DFT results

With harmonic transition-state theory on RPBE//rev-vdW-DF2, we obtain for the decomposition of surface-bound HCOOH to surface-bound COOH and H on Rh(211) with 2.8 coadsorbed CH₂CHCH₂ per nm² (A = 1.07 nm²) (remark: the layer rearranges into a higher form than its reference, and a lower one may exist) a log10 of the reverse reaction rate per site in s⁻¹ at unit coverages and 300 °C of 4.7.
With harmonic transition-state theory on optB88-vdW//rev-vdW-DF2, we obtain for the surface reaction Ru(PF₂)(PF₃)₂_ads → Ru(PF₃)₂_ads + PF₂_ads over Ru(0001) (remark: the same calculation in rev-vdW-DF2 missed its lab check on barriers; a ligand is bound by another atom than usual) a log10 of the reverse reaction rate per site in s⁻¹ at unit coverages and 300 °C of 8.7.